Computed values

According to GGA-PBEsol, Si-terminated CoSi2(111)/N-terminated TaN(0001) (WC type) coincidence interface with Ru on the Co site (Γ = 1/0.86 atoms/nm², 7:12 interface supercell, twisted by 10.9°, TaN lattice strained -2.2% and -2.2%) (remark: not checked against measurements; an idealized interface, with no sites tried inside the TaN; a lower structure may exist; the clean interface may be only metastable) has a minimum segregation energy over all sites, relative to a substitutional site in bulk CoSi2 (negative if bound) of -1.08 eV.